First-principles data

Crystal & Case & Functional & ²⁵Mg nuclear quadrupole coupling constant [MHz] & net spin within the atom's Voronoi cell [electrons] \\
\hline
B1 magnesium monoxide & vacancy on the Mg sublattice paired with Ga at the Mg position, charge +1, spin 1, about C2v symmetry, nucleus: Mg with 6 O at 2.06 to 2.14 Å, 2.14 Å from the atom with the most spin, mean of 4 alike & r2SCAN on HSE06 geometries & 1.37 & -0.005 \\